DFT results

When Ga6Si5 in R-3c is calculated with PET-MAD-S 1.6 (machine-learned potential), the volume is 19 Å3/atom.
We ran DFT-r2SCAN on In2Au3Ti in P4/mmm and found that its net magnetization is 0.2 μ_B/atom.